When the Cd dopant in GaN is calculated with VASP (PBE+U), the E_b (hole capture) is 0.181 eV.